Simulation summary

- GaZnMg (C2/m): DFT-PBEsol formation energy -0.12 eV per atom
- MoSc6As2 (P-62m): hybrid DFT (HSE06) (remark: doubtful: it includes the strain energy of another functional's geometry) formation energy -0.77 eV per atom
- Cu2LaO4 (I4_1/a): DFT (r2SCAN) formation energy -1.89 eV per atom
- Cu5Rh3 (Cmmm): rMS-RPBEl (remark: doubtful: it includes the strain energy of another functional's geometry) formation energy 0.11 eV per atom
- HgMgSe2 (I-42d): hybrid DFT (HSE06) formation energy -0.86 eV per atom
- IrBa (Pnma): DFT-PBEsol formation energy -0.15 eV per atom
- ordered Sc0.4Ga0.2Al0.4N (R-3m): MS1 (remark: doubtful: it includes the strain energy of another functional's geometry) formation energy -1.25 eV per atom
- GaBa5 (P4/mmm): rVV10 formation energy -0.12 eV per atom